First-principles data

Q: What does r2SCAN+SOC give for the (100) surface of Sc3Pt2Al (Immm) (7.1 Å film)?
A: The electron work function is 3.48 eV.

Task: estimate the r2SCAN+rVV10 result for a (110) surface slab of lanthanum aluminum germanide (about 8 Å thick, with In for the outermost Al).
Answer: electron work function 3.72 eV

Q: What does optB86b-vdW give for cubic V₂MoMn(110) surface (Fm-3m, No. 225) (6.2 Å film)?
A: The electron work function is 4.91 eV.

Q: What does r2SCAN+D3(BJ)-ATM+SOC give for hexagonal ZrNb₃N₄(11-20) surface (P-6m2, No. 187) (6.0 Å film)?
A: The electron work function is 3.83 eV.

Q: What does LDA give for the (100) surface of LaSnSe (P4/nmm) (12.5 Å film)?
A: The electron work function is 4.11 eV.

Task: estimate the LDA result for the (001) surface of CmAs (Fm-3m) (8.7 Å film).
Answer: electron work function 3.97 eV

Q: What does TM give for tetragonal ZrAg₂(100) surface (I4/mmm, No. 139) (3.5 Å film)?
A: The electron work function is 4.11 eV.

Q: What does LDA give for monoclinic Mo₂P₃As(010) surface (Cm, No. 8) (6.3 Å film)?
A: The electron work function is 4.84 eV.

Task: estimate the PBEsol result for trigonal U₂PN₂(10-11) surface (P-3m1, No. 164) (5.8 Å film).
Answer: electron work function 2.27 eV

Q: What does LDA give for the (110) surface of Mg5ZnGa4 (P4/mmm) (7.0 Å film) (remark: doubtful: the cells may differ in a second way, such as a distortion that only some of them made, so their differences needn't come from the stated change)?
A: The electron work function is 3.87 eV.

Q: What does r2SCAN give for rhombohedral CaMgSc₂Zn₄(10-10) surface (R-3m, No. 166) (5.4 Å film)?
A: The electron work function is 3.14 eV.

Q: What does r2SCAN give for tetragonal SrIrNiSb₂(100) surface (P4/nmm, No. 129) (6.8 Å film)?
A: The electron work function is 3.80 eV.

Q: What does r2SCAN give for the (110) surface of Hf3MnN (Cmcm) (12.4 Å film) (remark: doubtful)?
A: The electron work function is 3.33 eV.

Task: estimate the LDA result for orthorhombic Cu₂HgGeSe₂Te₂(110) surface (Fmm2, No. 42) (14.9 Å film) (remark: doubtful).
Answer: electron work function 4.55 eV

Q: What does r2SCAN+SOC give for trigonal ScHf₂N₃(11-20) surface (P-3m1, No. 164) (9.5 Å film)?
A: The electron work function is 3.17 eV.

Q: What does HSE06 give for monoclinic CrIrNi(010) surface (P2₁/m, No. 11) (8.3 Å film)?
A: The electron work function is 5.13 eV.

Task: estimate the rev-vdW-DF2 result for monoclinic Hf₂Zr₂N₃(001) surface (C2/m, No. 12) (10.8 Å film).
Answer: electron work function 3.69 eV

Q: What does HSE06+D3(BJ) give for a sheet of NbMo4SSe9 (Cm) (2 layers) (remark: doubtful)?
A: The electron work function is 5.79 eV.

Q: What does r2SCAN give for a (100) surface slab of V₃Ga₂ (about 10 Å thick, with In for the outermost Ga)?
A: The electron work function is 4.41 eV.

Q: What does LDA give for the (110) surface of LaSc2Al3 (P4/mmm) (9.8 Å film)?
A: The electron work function is 3.31 eV.

Q: What does r2SCAN give for tetragonal VIr₃In₂(110) surface (P4/mmm, No. 123) (8.2 Å film)?
A: The electron work function is 4.66 eV.

Task: estimate the MS1 result for the (100) surface of In4GaTe5 (Immm) (8.6 Å film).
Answer: electron work function 4.47 eV

Q: What does r2SCAN+D3(BJ) give for a nanosheet of monoclinic NbPtS₂Se₂ (Pm, No. 6) (2 layers) (remark: doubtful)?
A: The electron work function is 5.16 eV.

Task: estimate the LDA+SOC result for a nanosheet of trigonal TeAsCl (P3m1, No. 156) (3 layers) (remark: doubtful).
Answer: electron work function 3.67 eV

Q: What does HSE06 give for the (001) surface of Ag3Sn4 (C2/m) (16.6 Å film)?
A: The electron work function is 4.18 eV.

Q: What does TM give for tetragonal RuRh₂Pt(100) surface (I-4m2, No. 119) (7.6 Å film)?
A: The electron work function is 5.26 eV.

Task: estimate the PBEsol result for a (001) film of ScTiIr (about 8 Å thick (on the ordered crystal's own axes), with La for the outermost Sc).
Answer: electron work function 2.60 eV

Task: estimate the PBEsol result for hexagonal Ti₂SnN(11-20) surface (P6₃/mmc, No. 194) (4.7 Å film).
Answer: electron work function 3.45 eV

Q: What does PBEsol give for tetragonal La₅InSe₄(110) surface (I4/m, No. 87) (13.7 Å film)?
A: The electron work function is 2.54 eV.

Q: What does SG4 give for tetragonal Y₃Pt₂Ni(101) surface (P4/mmm, No. 123) (13.0 Å film)?
A: The electron work function is 3.50 eV.

Task: estimate the r2SCAN+rVV10 result for the (100) surface of CaMg2Cu4 (I4/mmm) (6.6 Å film).
Answer: electron work function 4.14 eV

Task: estimate the HSE06 result for cubic TiVRuSn(110) surface (F-43m, No. 216) (6.7 Å film).
Answer: electron work function 4.36 eV